Calculated properties

crystal & symmetry & case & method & theoretical band gap [eV] \\
\hline
Ga7P6Sb & Cm & - & PBE0 & 2.3 \\
Sn2PtS3Se3 & P3m1 & -0.5% uniaxial strain along [1-100] & HSE06+D3 & 1.0 \\
Au2MoO4 & Fd-3m & - & HLE17 & 1.8 \\
HfZr2Co9 & R-3m & +2% biaxial strain in the (0001) plane & hybrid DFT (HSE06) & 0.0 \\